| compound | symmetry | case | method | remark | E_form [eV] |
|---|---|---|---|---|---|
| Mg6AuBi2 intermetallic | P-62m, no. 189 | neutral bismuth antisite on the magnesium site (10-fold site), 27-atom supercell, referenced to the pure elements | rMS-RPBEl | doubtful: it includes the strain energy of another functional's geometry | 1.22 |
| Zr2N2O | I4/mmm, no. 139 | neutral zirconium self-interstitial, 25-atom supercell, referenced to the pure elements | HSE06 hybrid DFT | doubtful: it includes the strain energy of another functional's geometry | 2.35 |
| Ca3AuSn3Ge2 | P31m | neutral Sn vacancy, 27-atom cell, from the pure elements | r2SCAN meta-GGA | - | 0.26 |
| Sr2H3B5O11 | C2, no. 5 | neutral vacancy on the oxygen sublattice (site 6 of 6), 42-atom supercell, referenced to the pure elements | DFT (PBEsol) | - | 6.27 |
| Hf2PtS6 | P-3m1 | neutral Pt vacancy, 36-atom cell, from the pure elements | vdW-DF-cx | doubtful: it includes the strain energy of another functional's geometry | 3.79 |
| Ga2In4P3As3 | Pm, no. 6 | neutral gallium antisite on the indium site (site 1 of 4), 24-atom supercell, referenced to the pure elements | SevenNet-l3i5 (machine-learned potential) | - | -0.32 |
| magnesium tantalum nitride MgTa2N4 | Cmcm, no. 63 | neutral vacancy on the nitrogen sublattice (next to 4 Ta), 42-atom supercell, referenced to the pure elements | r²SCAN+D3(BJ) | - | 2.79 |
| AuAg14Zn intermetallic | Amm2, no. 38 | neutral zinc antisite on the silver site (site 1 of 7), 32-atom supercell, referenced to the pure elements | PET-OMAD-S (machine-learned potential) | - | -0.16 |
| Hf3Co2Zn3 intermetallic | P31m, no. 157 | neutral interstitial nitrogen, 24-atom supercell, referenced to the pure elements | HSE06 hybrid DFT | doubtful: it includes the strain energy of another functional's geometry | -0.45 |
| Hf4MnFe3 | P4/mmm | neutral Hf vacancy (next to 4 Fe and 4 Mn), 32-atom cell, from the pure elements | DFT (PBEsol) | - | 4.72 |
| Zn13Al2 | R-3m | neutral Al interstitial, 30-atom cell, Al-rich | DFT-LDA | doubtful: it includes the strain energy of another functional's geometry | 0.28 |
| ordered Sn0.4Ge0.6 | I4_1, no. 80 | neutral tin antisite on the germanium site (next to 3 Ge and 1 Sn), Sn-rich case, periodic cell with 30 atoms | r2SCAN meta-GGA | - | 0.12 |
| La3Rh2In3 intermetallic | P-1, no. 2 | neutral vacancy on the lanthanum sublattice (14-fold site), 32-atom supercell, referenced to the pure elements | r2SCAN meta-GGA | - | 2.63 |
| Sc2HfIr9 | P4/mmm | neutral Ir-on-Sc antisite, 24-atom cell, from the pure elements | r2SCAN meta-GGA | - | 2.25 |
| molybdenum copper telluride MoCu3Te4 | P-43m, no. 215 | neutral vacancy on the tellurium sublattice, 32-atom supercell, referenced to the pure elements | HSE06 hybrid DFT | doubtful: it includes the strain energy of another functional's geometry | 2.69 |
| indium telluride In7Te | Fm-3m, no. 225 | neutral indium self-interstitial, Te-rich case, periodic cell with 32 atoms | HSE06 hybrid DFT | doubtful: it includes the strain energy of another functional's geometry | 0.88 |
| CaLa4Ag5 | P4/mmm | neutral Ca-on-La antisite (site 1 of 2), 40-atom cell, from the pure elements | SG4 | doubtful: it includes the strain energy of another functional's geometry | -0.01 |
| HgZn3STe3 | P3m1 | neutral Hg-on-Zn antisite (next to 3 S and 1 Te), 32-atom cell, from the pure elements | HSE06 hybrid DFT | doubtful: it includes the strain energy of another functional's geometry | 0.79 |
| ordered AgBr0.75I0.25 | I-42m, no. 121 | neutral bromine antisite on the iodine site, 32-atom supercell, referenced to the pure elements | r²SCAN+D3(BJ) | doubtful: it includes the strain energy of another functional's geometry | -0.08 |
| PdRb2F2Cl2 | Cmmm, no. 65 | neutral palladium self-interstitial, 28-atom supercell, referenced to the pure elements | r2SCAN meta-GGA | - | 1.47 |
| barium scandium oxide Ba4Sc3O10 | I4/mmm, no. 139 | neutral vacancy on the scandium sublattice (site 2 of 2), 34-atom supercell, referenced to the pure elements | HSE06 hybrid DFT | doubtful: it includes the strain energy of another functional's geometry | 16.81 |
| Nb6Mo5Pt intermetallic | C2/m, no. 12 | neutral niobium antisite on the molybdenum site (site 3 of 3), 24-atom supercell, referenced to the pure elements | PET-OMAD-S (machine-learned potential) | - | 0.17 |
| Pd12AgSn3 intermetallic | P4/mmm, no. 123 | neutral vacancy on the palladium sublattice (site 5 of 5), 32-atom supercell, referenced to the pure elements | DFT (PBEsol) | - | 1.20 |
| Sc2Fe3Ir | R-3m | neutral Sc-on-Ir antisite, 24-atom cell, from the pure elements | OFR2 | doubtful: it includes the strain energy of another functional's geometry | 2.59 |